Calculated properties

MgZr3N4 (Pm-3m, no. 221), wavelength: 633, thickness: 10 / r2SCAN / redness (a*): -7 / b* color value (+ yellow, − blue): 71 / chroma in the L*a*b* color space: 71 / total solar absorptance of a smooth, flat surface: 37 % / luminous transmittance in daylight (10 nm film): 75 % / spectral width of the hyperbolic region: 0.00 eV